Simulation summary

amorphous InGaZnO4 (a-InGaZnO4), O atom (bonded to 3 Ga; 3.92 Å from the defect) at an O vacancy (charge 0; the missing O was bonded to 3 In and 1 Ga; nearest metals In at 1.5 Å, In at 2.1 Å, Ga at 2.5 Å, In at 2.8 Å and Ga at 3.5 Å) | DFT-r2SCAN (remark: such values missed their lab check; a learned potential made the glass) | oxygen-17 quadrupolar coupling C_Q 6.52 MHz | quadrupole asymmetry parameter η 0.33